{"formula": "fluorite-type CoSi2", "sg": "Fm-3m", "case": "+1.2% uniaxial strain along [111]", "xc": "GGA-PBEsol", "mean density of states in a window of roughly ±0.2 eV centred on E_F [states/eV per atom]": 0.339, "average band velocity magnitude at E_F [10⁵ m/s]": 7.542, "E_strain [meV/atom]": 1.465, "stress along the uniaxial loading direction (positive for tension) [GPa]": 3.046}
{"formula": "Ge7Si3", "sg": "R3m", "xc": "Tersoff (force field)", "atomic volume [Å3/atom]": 21.8}